Task: estimate the r²SCAN result for Y$_2$TaNbO$_8$ in P2.
Answer: hole mass (harmonic mean over directions) 1.821 m_e

Q: What does PBE+D3(BJ) give for YTaBr7Cl in P1 (remark: doubtful)?
A: The hole mass (harmonic mean over directions) is 1.614 m_e.

Q: What does GGA-PBE give for Tl$_2$CdTiTe$_4$ in I$\bar{4}$2m?
A: The hole mass (harmonic mean over directions) is 0.597 m_e.

Task: estimate the PBE+D3(BJ) result for Ga$_8$P$_5$As$_3$ in Pm.
Answer: hole mass (harmonic mean over directions) 0.183 m_e

Task: estimate the GGA-PBE result for BaSrHfTiO$_6$ in Pmmm (+0.75% uniaxial deformation along [001]) (remark: doubtful).
Answer: hole mass (harmonic mean over directions) 1.294 m_e

Q: What does revPBE+D3(BJ) give for Zn2GeSiN4 in Pc (-1.5% biaxial strain in the (010) plane)?
A: The hole mass (harmonic mean over directions) is 1.073 m_e.

Q: What does GGA-PBEsol give for Ti$_2$SnSiO$_8$ in Pmmm (under an applied pressure of 16 GPa)?
A: The hole mass (harmonic mean over directions) is 1.712 m_e.

Q: What does vdW-DF2 give for HfZrO4 in Pmmn (remark: doubtful)?
A: The hole mass (harmonic mean over directions) is 1.259 m_e.

Task: estimate the GGA-PBE result for K$_4$I$_3$Cl in Pm$\bar{3}$m.
Answer: hole mass (harmonic mean over directions) 1.176 m_e, shear modulus (Hill average) 6.30 GPa, Young's modulus (Hill average) 16.03 GPa, elastic constant C11 26.85 GPa and elastic constant C12 4.21 GPa

Q: What does GGA-PBEsol give for A-type Y$_2$O$_3$ (+1% biaxial (0001) strain at constant perpendicular cell length)?
A: The hole mass (harmonic mean over directions) is 0.881 m_e.

Task: estimate the DFT-LDA result for Ga$_3$AlP$_4$ in P3m1 (+2% strain along [0001], no Poisson relaxation).
Answer: hole mass (harmonic mean over directions) 0.266 m_e, energy relative to the unstrained cell 4.660 meV/atom and uniaxial stress, positive in tension 3.672 GPa

Task: estimate the PBEsol+D3(BJ) result for Al$_4$PAs$_3$ in Pmm2 (remark: doubtful).
Answer: hole mass (harmonic mean over directions) 0.269 m_e

Q: What does GGA-PBEsol give for γ-NaFeO$_2$ (remark: doubtful)?
A: The hole mass (harmonic mean over directions) is 3.890 m_e.

Task: estimate the PBE+D3(BJ) result for PbHgI$_4$ in R$\bar{3}$m.
Answer: hole mass (harmonic mean over directions) 0.787 m_e

Q: What does rev-vdW-DF2 give for CdGeO$_2$ in P4/nmm (remark: doubtful)?
A: The hole mass (harmonic mean over directions) is 1.253 m_e.

Task: estimate the r²SCAN result for LuAlO$_3$ in R3c (lattice parameters set to InAlO$_3$ values).
Answer: hole mass (harmonic mean over directions) 1.775 m_e

Task: estimate the GGA-PBE result for Mg$_7$CdO$_8$ in P2/m (remark: doubtful).
Answer: hole mass (harmonic mean over directions) 1.327 m_e

Task: estimate the PBEsol+D3 result for CdZn$_5$S$_6$ in P3m1 (ε$_{biax}$ = +1% in the (0001) plane).
Answer: hole mass (harmonic mean over directions) 0.547 m_e

Task: estimate the DFT-LDA result for gamma-CuI (-2.25% biaxial (111) strain at constant perpendicular cell length).
Answer: hole mass (harmonic mean over directions) 0.361 m_e
Experiment gives unstrained CuI (F-43m) a hole mass of 1.4 m_e (from emission band temperature shift, exciton-electron collision emission).

Q: What does GGA-PBE give for RbCuTiN$_2$ in P$\bar{4}$m2 (+3% uniaxial deformation along [100])?
A: The hole mass (harmonic mean over directions) is 1.199 m_e.

Task: estimate the GGA-PBEsol result for NaAgH$_2$O$_2$ in P2$_1$2$_1$2 (+3% strain along [100], no Poisson relaxation) (remark: doubtful: the k-points may have missed a band edge, or a crossing of bands).
Answer: hole mass (harmonic mean over directions) 1.462 m_e

Q: What does GGA-PBE give for ScTaO$_4$ in I4$_1$/a?
A: The hole mass (harmonic mean over directions) is 1.770 m_e.

Q: What does LAK give for LaLuTaNbO8 in P2 (+2% biaxial strain in the (010) plane)?
A: The hole mass (harmonic mean over directions) is 1.968 m_e.

Q: What does r²SCAN give for MgScYO$_4$ in Aem2 (under an applied pressure of 12 GPa) (remark: doubtful)?
A: The hole mass (harmonic mean over directions) is 2.206 m_e.